First-principles data

compound; symmetry; case; theory; remark; formation energy per atom [eV per atom]; experiment
ordered KTa₀.₅Nb₀.₅O₃; R3m; -; DFT (PBEsol); -; -2.7; -
ordered Sr₀.₂₅Ca₀.₇₅Mg₂; P3m1; -; DFT (PBEsol); -; -0.1; -
GaLaMg; P6̄2m; -; LAK; doubtful: it includes the strain energy of another functional's geometry; -0.5; -
Sn₃GaZr₅; P6₃/mcm; -; DFT (PBEsol); -; -0.8; -
wurtzite mercuric telluride; -; -; DFT (PBE); doubtful: it includes the strain energy of another functional's geometry; -0.1; HgTe (F-43m): formation enthalpy -7.6 kcal/mol (298 K)
Ti4V4Mn4Fe3Co; I4mm; -; SevenNet-0 (machine-learned potential); -; -0.3; -
TaRbCs₂O₈; I4̄2m; -; DFT (LDA); -; -1.7; -
ordered Sn₀.₂₅Ge₀.₇₅Se₀.₂₅S₀.₂₅Te₀.₅; Pm; -; SevenNet-l3i5 (machine-learned potential); -; -0.2; -
Mn₆YSi₄Ge₂; P6/mmm; -; DFT (r2SCAN); doubtful: it includes the strain energy of another functional's geometry; -0.4; -
Ta3MoSe8; Cm; -; DFT (LDA); -; -0.8; -
LuN; Fm-3m; -; rev-vdW-DF2; doubtful: it includes the strain energy of another functional's geometry; -2.1; formation enthalpy -72.2 kcal/mol (NaCl type)
EuZn2PAs; P3m1; -; DFT (PBEsol); -; -0.7; -
ordered Si₀.₅Ge₀.₅; P3m1; -; DFT (PBE); -; 0.0; -
NiAs-type vanadium monophosphide; -; -; rVV10; doubtful: it includes the strain energy of another functional's geometry; -0.7; formation enthalpy -255.2 kJ/mol (298 K)
Al₃Lu; P6₃/mmc; -; PET-OMat-S (machine-learned potential); -; -0.4; -
Mg6ZnCdS8; P-1; -; DFT (LDA); doubtful: it includes the strain energy of another functional's geometry; -1.3; -
Ga₂Ni₃Sb₂; C2/m; -; DFT (LDA); doubtful: it includes the strain energy of another functional's geometry; -0.2; -
In2Al3Sb5; R3m; -; PET-OMat-S (machine-learned potential); -; -0.1; -
Ga₃InAl₂Sb₆; C2; -; DFT (r2SCAN); doubtful: it includes the strain energy of another functional's geometry; 0.1; -
AlBi₂ScO₆; R3; -; DFT (PBE); -; -2.1; -
Zr₃GeO₈; I4̄2m; -; DFT (PBEsol); doubtful: it includes the strain energy of another functional's geometry; -3.1; -
AlGaInAs₃; P3m1; -; PBE+D4; -; -0.3; -
ordered Ge₂.₅Si₀.₅C; P3m1; -; DFT (PBE); doubtful: it includes the strain energy of another functional's geometry; 0.5; -
Ga₂AlIn₉Se₁₂; P31m; -; rev-vdW-DF2; doubtful: it includes the strain energy of another functional's geometry; -0.5; -
ReMo₂WSe₈; Imm2; -; r2SCAN+SOC; doubtful: it includes the strain energy of another functional's geometry; -0.5; -
Sb₆SSe₂Te₆; Cm; -; SevenNet-l3i5+D3(BJ) (machine-learned potential); -; -0.2; -
Co₂VTiSi₂; P2₁/m; -; DFT (LDA); -; -0.8; -
ordered In₀.₅Ga₀.₅Bi; P3m1; -; MACE-MPA-0 (machine-learned potential); -; 0.0; -
Hf4Zr2TiIrSi8; Pm; -; AM05; doubtful: it includes the strain energy of another functional's geometry; -0.8; -
corundum-type indium sesquioxide; R3̄c; -; DFT (PBEsol); -; -1.6; formation enthalpy -925.92 kJ/mol (α, 298 K)
ordered Hf₀.₂₅Ti₀.₇₅O₂; C222; -; SevenNet-0 (machine-learned potential); -; -3.2; -
As4SeS5; -; sheet; WC; doubtful: it includes the strain energy of another functional's geometry; -0.1; -